Computed values

Te$_{8}$Se (space group C2), temperature: 300 by r²SCAN+rVV10 -> maximum directional lattice thermal conductivity at room temperature from the Boltzmann transport equation with r2SCAN 1.73 W/mK, direction-averaged phonon thermal conductivity of the isotopically pure crystal at room temperature from the Boltzmann transport equation with r2SCAN 1.20 W/mK, 4-phonon to total scattering rate ratio for heat-carrying modes (phonon BTE, r2SCAN, 300 K) 8.1 %, phonon MFP at 50% of cumulative κ$_{L}$ at room temperature from the Boltzmann transport equation with r2SCAN 21.0 nm, a-axis lattice thermal conductivity at room temperature (r2SCAN, phonon BTE) 1.55 W/mK, κ$_{ph}$(300 K) parallel to b from the Peierls–Boltzmann equation at the r²SCAN level 0.91 W/mK
β-NaFeO2-type ZnGeN$_{2}$, temperature: 300, grain: 20 by r²SCAN -> maximum directional lattice thermal conductivity at room temperature from the Boltzmann transport equation with r2SCAN 68.84 W/mK, direction-averaged phonon thermal conductivity of the isotopically pure crystal at room temperature from the Boltzmann transport equation with r2SCAN 70.21 W/mK, 4-phonon to total scattering rate ratio for heat-carrying modes (phonon BTE, r2SCAN, 300 K) 3.8 %, phonon MFP at 50% of cumulative κ$_{L}$ at room temperature from the Boltzmann transport equation with r2SCAN 463.4 nm, a-axis lattice thermal conductivity at room temperature (r2SCAN, phonon BTE) 62.43 W/mK, κ$_{ph}$(300 K) parallel to b from the Peierls–Boltzmann equation at the r²SCAN level 64.05 W/mK
GaIn$_{3}$Se$_{3}$ (space group Pnnm), temperature: 300 by r²SCAN -> maximum directional lattice thermal conductivity at room temperature from the Boltzmann transport equation with r2SCAN 1.31 W/mK, direction-averaged phonon thermal conductivity of the isotopically pure crystal at room temperature from the Boltzmann transport equation with r2SCAN 0.88 W/mK, 4-phonon to total scattering rate ratio for heat-carrying modes (phonon BTE, r2SCAN, 300 K) 14.3 %, phonon MFP at 50% of cumulative κ$_{L}$ at room temperature from the Boltzmann transport equation with r2SCAN 25.5 nm, a-axis lattice thermal conductivity at room temperature (r2SCAN, phonon BTE) 0.43 W/mK, κ$_{ph}$(300 K) parallel to b from the Peierls–Boltzmann equation at the r²SCAN level 0.88 W/mK
Mg3CdS4 (space group P-43m) by r²SCAN -> maximum directional lattice thermal conductivity at room temperature from the Boltzmann transport equation with r2SCAN 12.69 W/mK
AuCsSiP$_{2}$ (space group Cmme), temperature: 300 by r²SCAN -> maximum directional lattice thermal conductivity at room temperature from the Boltzmann transport equation with r2SCAN 4.96 W/mK, direction-averaged phonon thermal conductivity of the isotopically pure crystal at room temperature from the Boltzmann transport equation with r2SCAN 2.52 W/mK, 4-phonon to total scattering rate ratio for heat-carrying modes (phonon BTE, r2SCAN, 300 K) 18.0 %, phonon MFP at 50% of cumulative κ$_{L}$ at room temperature from the Boltzmann transport equation with r2SCAN 11.4 nm, a-axis lattice thermal conductivity at room temperature (r2SCAN, phonon BTE) 4.96 W/mK, κ$_{ph}$(300 K) parallel to b from the Peierls–Boltzmann equation at the r²SCAN level 0.56 W/mK
xenotime-type ScPO$_{4}$, temperature: 300 by r²SCAN -> maximum directional lattice thermal conductivity at room temperature from the Boltzmann transport equation with r2SCAN 22.27 W/mK, direction-averaged phonon thermal conductivity of the isotopically pure crystal at room temperature from the Boltzmann transport equation with r2SCAN 17.06 W/mK, 4-phonon to total scattering rate ratio for heat-carrying modes (phonon BTE, r2SCAN, 300 K) 6.3 %, phonon MFP at 50% of cumulative κ$_{L}$ at room temperature from the Boltzmann transport equation with r2SCAN 29.2 nm, a-axis lattice thermal conductivity at room temperature (r2SCAN, phonon BTE) 14.41 W/mK, κ$_{ph}$(300 K) parallel to b from the Peierls–Boltzmann equation at the r²SCAN level 14.41 W/mK
HfCl$_{2}$ (space group P6$_{3}$/mmc), temperature: 300 by r²SCAN+D4 -> maximum directional lattice thermal conductivity at room temperature from the Boltzmann transport equation with r2SCAN 67.42 W/mK, direction-averaged phonon thermal conductivity of the isotopically pure crystal at room temperature from the Boltzmann transport equation with r2SCAN 49.49 W/mK, 4-phonon to total scattering rate ratio for heat-carrying modes (phonon BTE, r2SCAN, 300 K) 7.4 %, phonon MFP at 50% of cumulative κ$_{L}$ at room temperature from the Boltzmann transport equation with r2SCAN 147.6 nm, a-axis lattice thermal conductivity at room temperature (r2SCAN, phonon BTE) 67.42 W/mK, κ$_{ph}$(300 K) parallel to b from the Peierls–Boltzmann equation at the r²SCAN level 67.42 W/mK
Sc$_{2}$Zn$_{4}$AgNaO$_{8}$ (space group R-3m), temperature: 300 by r²SCAN -> maximum directional lattice thermal conductivity at room temperature from the Boltzmann transport equation with r2SCAN 16.64 W/mK, direction-averaged phonon thermal conductivity of the isotopically pure crystal at room temperature from the Boltzmann transport equation with r2SCAN 13.38 W/mK, 4-phonon to total scattering rate ratio for heat-carrying modes (phonon BTE, r2SCAN, 300 K) 8.8 %, phonon MFP at 50% of cumulative κ$_{L}$ at room temperature from the Boltzmann transport equation with r2SCAN 29.1 nm, a-axis lattice thermal conductivity at room temperature (r2SCAN, phonon BTE) 16.64 W/mK, κ$_{ph}$(300 K) parallel to b from the Peierls–Boltzmann equation at the r²SCAN level 16.64 W/mK
Ac$_{2}$O$_{2}$S (space group P-3m1), temperature: 300 by r²SCAN -> maximum directional lattice thermal conductivity at room temperature from the Boltzmann transport equation with r2SCAN 13.45 W/mK, direction-averaged phonon thermal conductivity of the isotopically pure crystal at room temperature from the Boltzmann transport equation with r2SCAN 11.85 W/mK, 4-phonon to total scattering rate ratio for heat-carrying modes (phonon BTE, r2SCAN, 300 K) 5.8 %, phonon MFP at 50% of cumulative κ$_{L}$ at room temperature from the Boltzmann transport equation with r2SCAN 73.7 nm, a-axis lattice thermal conductivity at room temperature (r2SCAN, phonon BTE) 13.45 W/mK, κ$_{ph}$(300 K) parallel to b from the Peierls–Boltzmann equation at the r²SCAN level 13.45 W/mK
HfSi$_{2}$O$_{6}$ (space group C2/c) by r²SCAN -> maximum directional lattice thermal conductivity at room temperature from the Boltzmann transport equation with r2SCAN 13.53 W/mK
V$_{2}$NbBi$_{2}$RbCs$_{2}$O$_{12}$ (space group C2/c), temperature: 300 by r²SCAN -> maximum directional lattice thermal conductivity at room temperature from the Boltzmann transport equation with r2SCAN 1.12 W/mK, direction-averaged phonon thermal conductivity of the isotopically pure crystal at room temperature from the Boltzmann transport equation with r2SCAN 0.88 W/mK, 4-phonon to total scattering rate ratio for heat-carrying modes (phonon BTE, r2SCAN, 300 K) 17.4 %, phonon MFP at 50% of cumulative κ$_{L}$ at room temperature from the Boltzmann transport equation with r2SCAN 7.0 nm, a-axis lattice thermal conductivity at room temperature (r2SCAN, phonon BTE) 0.81 W/mK, κ$_{ph}$(300 K) parallel to b from the Peierls–Boltzmann equation at the r²SCAN level 0.75 W/mK
CuBe3AlO5 (space group P3m1) by r²SCAN -> maximum directional lattice thermal conductivity at room temperature from the Boltzmann transport equation with r2SCAN 115.66 W/mK